Calculated properties

Within optB88-vdW, BaTi₂Te₄ in P2/m, #10 (remark: the magnetic order is undecided) is found to have a largest local moment of 0.81 μ_B, a μ_0M_s of 0.09 T, a spin polarization ratio at the Fermi energy (absolute value) of 60 % and an energy advantage of parallel spin alignment over the best alternative arrangement of 0.0 meV per magnetic atom.

Within r2SCAN+rVV10, CoGeNS₂ in Pc, #7 (remark: the magnetic order is undecided) is found to have a largest local moment of 0.15 μ_B, a μ_0M_s of 0.00 T, a spin polarization ratio at the Fermi energy (absolute value) of 23 % and an energy advantage of parallel spin alignment over the best alternative arrangement of 0.0 meV per magnetic atom.

MnCo2As2 in I4/mmm was studied in r2SCAN+rVV10, where its largest local moment equals 3.71 μ_B, its μ_0M_s equals 0.00 T, its spin polarization ratio at the Fermi energy (absolute value) equals 0.00 % and its energy advantage of parallel spin alignment over the best alternative arrangement equals -91.2 meV per magnetic atom.

Mn₂Ni₃Ga in P3̄m1, #164 was studied in r²SCAN (remark: the magnetic order is undecided), where its largest local moment equals 3.55 μ_B, its μ_0M_s equals 0.66 T, its spin polarization ratio at the Fermi energy (absolute value) equals 60 % and its energy advantage of parallel spin alignment over the best alternative arrangement equals -141 meV per magnetic atom.

Zr₂TaFe₆ in R3̄m, #166 was studied in r²SCAN, where its largest local moment equals 2.59 μ_B, its μ_0M_s equals 1.03 T, its spin polarization ratio at the Fermi energy (absolute value) equals 21 % and its energy advantage of parallel spin alignment over the best alternative arrangement equals 77 meV per magnetic atom.

Within r²SCAN, MgCoC in P2/m, #10 (remark: the magnetic order is undecided) is found to have a largest local moment of 1.95 μ_B, a μ_0M_s of 0.47 T, a spin polarization ratio at the Fermi energy (absolute value) of 40 % and an energy advantage of parallel spin alignment over the best alternative arrangement of 0.0 meV per magnetic atom.

Within r2SCAN+U, Li₁₂FeCr₃Ti₄O₂₀ in Pm, #6 (remark: the magnetic order is undecided) is found to have a largest local moment of 3.97 μ_B, a μ_0M_s of 0.07 T and an energy advantage of parallel spin alignment over the best alternative arrangement of -33 meV per magnetic atom.

In2IrO5 in P21/c was studied in r²SCAN (remark: the magnetic order is undecided), where its largest local moment equals 0.45 μ_B, its μ_0M_s equals 0.13 T, its spin polarization ratio at the Fermi energy (absolute value) equals 99 % and its energy advantage of parallel spin alignment over the best alternative arrangement equals 0.0 meV per magnetic atom.